Cd3ZnS3Te [P3m1], pressurized to 2 GPa by GGA-PBEsol → V/N 24.7 Å³ per atom